* Cu$_{2}$GeTe$_{3}$ in Imm2, no. 44, ε_[001] = -1.5%, uniaxial: HISS V/N 26.6 Å^3/atom
* Li$_{2}$CdSnBr$_{6}$ in R3, no. 146: hybrid DFT (HSE06) theoretical smallest direct gap 3.495 eV
* La$_{3}$InCu$_{4}$O$_{8}$ in R$\bar{3}$m, no. 166: vdW-DF (remark: doubtful: it includes the strain energy of another functional's geometry) enthalpy of formation -2.11 eV atom⁻¹
* AlNb$_{2}$W$_{3}$ in P4/mmm, no. 123: PET-MAD-S 1.6 (machine-learned potential) elastic stiffness constant C$_{44}$ 69.65 GPa, Poisson's ratio from the Hill-averaged bulk and shear moduli 0.324, aggregate compressional wave velocity V$_{P}$ 4.715 km/s, isotropic aggregate V$_{S}$ 2.405 km/s, θ$_{D}$ from elastic constants 315.8 K
* Nb$_{2}$PtS$_{4}$Se$_{2}$ in P3m1, no. 156: rev-vdW-DF2 V/N 20.4 Å^3/atom
* VAu$_{4}$ in C2/m, no. 12: hybrid DFT (HSE06) theoretical E$_{gap}$ 0.00 eV
* HfZrSi in P63/mmc: BEEF-vdW enthalpy of formation -0.54 eV atom⁻¹
* Mo$_{2}$IrNi in P4/mmm, no. 123: DFT (r2SCAN) density of states within about 0.2 eV of the Fermi energy 0.667 states/eV per atom, average Fermi velocity 4.286 10⁵ m/s, free-carrier plasma energy averaged over all directions 6.119 eV, intraband plasma frequency ω$_{p}$ (E ∥ ab) 6.552 eV, intraband plasma energy for polarisation parallel to the c axis 5.145 eV, direction-averaged ρλ 8.966 10⁻¹⁶ Ω m²